Calculated properties

LaLuO3 [P3m1], -1.6% biaxial strain in the (11-20) plane by PBEsol => strain energy E_s 3.825 meV per atom, ⟨σ_∥⟩ (tension positive) -2.560 GPa
Cd2AuZn3 [#166], biaxially strained by +2% in the (0001) plane by PBEsol (remark: doubtful) => strain energy E_s 4.545 meV per atom
chalcopyrite CuGaS2 [I-42d], -3.6% biaxial strain in the (110) plane by PET-OMAD-S (machine-learned potential) => strain energy E_s 22.80 meV per atom, ⟨σ_∥⟩ (tension positive) -5.630 GPa
Fe6InSb [#123], biaxially strained by +2.4% in the (001) plane by PBEsol => strain energy E_s 5.643 meV per atom, ⟨σ_∥⟩ (tension positive) 2.396 GPa
chromium titanium aluminum carbide (TiCr2AlC2) [#194], sheared by +1.12% between the [11-20] and [0001] axes by PET-OMat-S (machine-learned potential) => strain energy E_s 0.542 meV per atom, stress in shear 1.418 GPa
ordered NiGe0.5Si0.5 [#11], biaxially strained by +2% in the (001) plane, cell otherwise fixed by PET-OMAD-S (machine-learned potential) => strain energy E_s 11.45 meV per atom, ⟨σ_∥⟩ (tension positive) 6.973 GPa
Mg3HgZn4Se8 [P3m1], -1% biaxial strain in the (0001) plane by BEEF-vdW => strain energy E_s 1.600 meV per atom, ⟨σ_∥⟩ (tension positive) -0.933 GPa
HfScRu [#47], under uniaxial strain of +1.5% in the [010] direction by MACE-MPA-0 (machine-learned potential) => strain energy E_s 1.735 meV per atom, uniaxial stress σ (positive in tension) 1.993 GPa
Fe7Pd9 [#139], biaxially strained by +1% in the (110) plane, cell otherwise fixed by SevenNet-l3i5 (machine-learned potential) (remark: not the ground state; doubtful: it relaxed to a cell whose proportions differ from the given one's by over 8%) => strain energy E_s 3.635 meV per atom, ⟨σ_∥⟩ (tension positive) 4.094 GPa
ordered LaAu2ZnAl0.5Ga0.5 [#21], sheared by +3.6% between the [100] and [010] axes by HSEsol => strain energy E_s 2.777 meV per atom, stress in shear 1.201 GPa
Zn3STe2 [#21], biaxially strained by -1.5% in the (001) plane by Stillinger-Weber (force field) (remark: doubtful: it relaxed to a cell whose proportions differ from the given one's by over 8%) => strain energy E_s 3.118 meV per atom, ⟨σ_∥⟩ (tension positive) -1.390 GPa
VRhCoIr [#47], biaxially strained by +1.6% in the (001) plane, cell otherwise fixed by PET-OMat-S (machine-learned potential) => strain energy E_s 11.52 meV per atom, ⟨σ_∥⟩ (tension positive) 8.550 GPa
Ga4B3As7 [#160], biaxially strained by +2% in the (0001) plane, cell otherwise fixed by r2SCAN => strain energy E_s 9.568 meV per atom, ⟨σ_∥⟩ (tension positive) 3.899 GPa
HfPdSi [#62], biaxially strained by +3% in the (001) plane, cell otherwise fixed by PBEsol => strain energy E_s 33.87 meV per atom, ⟨σ_∥⟩ (tension positive) 10.79 GPa
α-cristobalite GeO2 [P41212], -1% uniaxial strain along [100] by r2SCAN => strain energy E_s 0.347 meV per atom, uniaxial stress σ (positive in tension) -0.391 GPa
K4Au2PBi [Amm2], +2% uniaxial strain along [100] by r2SCAN => strain energy E_s 0.452 meV per atom, uniaxial stress σ (positive in tension) 0.237 GPa
Ba6MoWO12 [R-3], +1% biaxial strain in the (10-10) plane by PET-MAD-S 1.6 (machine-learned potential) => strain energy E_s 1.437 meV per atom, ⟨σ_∥⟩ (tension positive) 1.263 GPa
BaZn2As2 [#164], biaxially strained by +2% in the (0001) plane, cell otherwise fixed by LDA => strain energy E_s 8.299 meV per atom, ⟨σ_∥⟩ (tension positive) 2.737 GPa
ordered Hf0.5Ti1.5SiC3 [#156], ε = +2.4% along [11-20], all other strain components zero by PBEsol => strain energy E_s 5.693 meV per atom, uniaxial stress σ (positive in tension) 6.561 GPa
lead sulfide (PbS) [#186], biaxially strained by +2% in the (0001) plane, cell otherwise fixed by rev-vdW-DF2 => strain energy E_s 4.980 meV per atom, ⟨σ_∥⟩ (tension positive) 1.376 GPa
NbRu2Ni [#123], biaxially strained by -3.6% in the (100) plane by SevenNet-0 (machine-learned potential) => strain energy E_s 21.01 meV per atom, ⟨σ_∥⟩ (tension positive) -6.744 GPa
TiCo7 [#225], biaxially strained by -2.25% in the (001) plane, cell otherwise fixed by SevenNet-0 (machine-learned potential) => strain energy E_s 13.24 meV per atom, ⟨σ_∥⟩ (tension positive) -8.813 GPa
InGa4Al2Sb7 [#160], biaxially strained by -1.5% in the (0001) plane by PET-OMAD-S (machine-learned potential) => strain energy E_s 4.241 meV per atom, ⟨σ_∥⟩ (tension positive) -1.567 GPa
La2Cu2PbSn [#187], biaxially strained by +1.6% in the (0001) plane by PET-OMAD-S (machine-learned potential) (remark: doubtful: it relaxed to a cell whose proportions differ from the given one's by over 8%) => strain energy E_s 4.943 meV per atom, ⟨σ_∥⟩ (tension positive) 2.021 GPa